With PBE, we obtain for AlIr3 (P-3m1) (in the unit cell of Co3Al) a density of states within about 0.4 eV of the Fermi energy of 0.515 states/eV per atom.
With rev-vdW-DF2, we obtain for AuCuSn2 (Imm2) a density of states within about 0.4 eV of the Fermi energy of 0.344 states/eV per atom.
Calculations on CoNi4Si10 (R-3m) (at 6 GPa) with PBE yield a density of states within about 0.4 eV of the Fermi energy of 0.227 states/eV per atom.
With PBE, we obtain for Mn2Fe3Pt4Ni3 (Amm2) (+3% uniaxial strain along [001], other dimensions held) a density of states within about 0.4 eV of the Fermi energy of 1.001 states/eV per atom, a spin polarisation of the electronic states near the Fermi level of -37.32 %, a largest on-site spin moment of 3.446 μ_B, a ΔE vs. the undeformed cell of 10.12 meV atom⁻¹ and a uniaxial stress (tension positive) of 7.724 GPa.
With SCAN, we obtain for CuCo7Ta4 (C2/m) (+1% biaxial strain parallel to (100)) a density of states within about 0.4 eV of the Fermi energy of 1.173 states/eV per atom, a ΔE vs. the undeformed cell of 4.577 meV atom⁻¹ and a half-trace of the in-plane stress tensor (compression negative) of 4.862 GPa.
Calculations on TaMo3S4Se4 (P3m1) (+1% biaxial strain in the (0001) plane) with LDA yield a density of states within about 0.4 eV of the Fermi energy of 0.211 states/eV per atom.
With LDA, we obtain for Mo3Nb2HfN6 (P3m1) a density of states within about 0.4 eV of the Fermi energy of 0.388 states/eV per atom.
Calculations on HfZrNbN3 (P3m1) (+2.4% biaxial strain in the (10-10) plane) with PBE yield a density of states within about 0.4 eV of the Fermi energy of 0.400 states/eV per atom, a ΔE vs. the undeformed cell of 18.10 meV atom⁻¹ and a half-trace of the in-plane stress tensor (compression negative) of 10.28 GPa.